Computed values

r2SCAN+rVV10 gives pseudomorphic Ta on single-layer MoS₂ a lesser of the two principal misfit strains, relative to the layer's own bcc (110) (positive if stretched) of -3.7 %, a higher principal in-plane strain of the film from lattice mismatch, relative to its own bcc (110) (tensile > 0) of 17.9 % and an epitaxial strain relative to fcc (111) at the same volume per atom (positive = tensile) of 8.1 %.
r2SCAN+rVV10 gives Cu lattice-matched in-plane to an Mo(110) substrate a lower principal misfit strain (positive if stretched) (against its own fcc (111)) of 1.9 %, a higher principal misfit strain (positive if stretched) (against its own fcc (111)) of 24.8 % and an epitaxial strain relative to bcc (110) at the same volume per atom (positive = tensile) of 11.2 %.